Computed values

Task: estimate the LDA result for YZnGa2 intermetallic (P4/mmm, tetragonal).
Answer: density of states within about 0.4 eV of the Fermi level 0.364 states/eV per atom

Q: What does SevenNet-l3i5 (machine-learned potential) give for a (101)-oriented surface of Y4Ag intermetallic (I4/mmm, tetragonal) (6.9 Å film)?
A: The surface energy is 0.63 J/m2.

Task: estimate the GGA-PBEsol result for a (11-20)-oriented surface of Y3PdAg2 intermetallic (P-3m1, trigonal) (5.0 Å film) (remark: doubtful).
Answer: density of states within about 0.2 eV of the Fermi level 1.044 states/eV per atom

Q: What does r²SCAN give for a neutral missing chromium atom in manganese chromium gallium sulfide Mn2Cr3GaS8 (R-3m, rhombohedral) (28-atom cell, from the pure elements) (remark: doubtful: it includes the strain energy of another functional's geometry)?
A: The formation energy is 5.01 eV.

Q: What does HISS give for a slab cut parallel to the (100) plane of beryllium zinc telluride BeZn2Te3 (about 8 Å thick ({110} on the underlying cubic axes))?
A: The ionization energy is 6.00 eV.

Q: What does GGA-PBEsol give for neutral interstitial nitrogen in C4 Hg1 N4 Se4 Zn1 (P1, triclinic) (28-atom cell) (remark: doubtful: it relaxed to a cell whose proportions differ from the given one's by over 8%)?
A: The net spin moment of the cell is 1 μB and the largest spin moment on one atom is 0.191 μB.

Q: What does HSEsol give for a neutral gallium antisite on the lanthanum site in LaZr2Ga2 intermetallic (I4/mmm, tetragonal) (25-atom cell)?
A: The density of states within about 0.4 eV of the Fermi level is 0.871 states/eV per atom.

Task: estimate the HISS+SOC result for the (010) surface of CsGaCl3 (P-1) (6.6 Å film).
Answer: calculated band gap 5.61 eV

Q: What does HSE give for a (11-20)-oriented surface of rubidium lithium yttrium chloride RbLi2YCl6 (R-3, rhombohedral) (13.0 Å film)?
A: The mean distance to the nearest neighbour is 2.516 Å, the distance between the film's outermost nuclei is 12.77 Å and the shortest distance between two atoms is 2.273 Å.

Q: What does HISS give for a (100)-oriented surface of HfTi2Ga2 intermetallic (P4/mbm, tetragonal) (7.2 Å film)?
A: The work function is 4.08 eV.

Task: estimate the HSEsol result for Li substituting for Cu (site 1 of 2) in BaCu3O4 (Cmmm) (8.33% Li) (remark: doubtful).
Answer: calculated widest gap near the Fermi level 1.769 eV, calculated gap between filled and empty levels 0.000 eV, net spin moment of the cell 4 μB and largest spin moment on one atom 0.625 μB

Q: What does HSE give for Ge1 Si3 (I-42d, tetragonal)?
A: The calculated smallest direct gap is 1.189 eV.

Q: What does HSE give for a (11-20)-oriented surface of Mg4Au3Cu intermetallic (R-3m, rhombohedral) (4.6 Å film) (remark: doubtful)?
A: The density of states within about 0.2 eV of the Fermi level is 0.364 states/eV per atom.

Q: What does HSEsol give for a lithium-on-palladium substitution in L12 PdCu3 (Pm-3m, cubic) (1 in 8)?
A: The density of states within about 0.4 eV of the Fermi level is 0.220 states/eV per atom.

Q: What does GGA-PBEsol give for Al4 As1 P1 Sb2 (C2, monoclinic)?
A: The volume is 25.2 Å³/atom.

Task: estimate the LDA result for In4GaAs3N2 (C2/m).
Answer: density of states within about 0.4 eV of the Fermi level 0.362 states/eV per atom